Simulation summary

## CaOBr in C2/m
MACE-MPA-0+D3(BJ) (machine-learned potential) results
highest zone-centre vibration of the computed cell: 967.2 cm⁻¹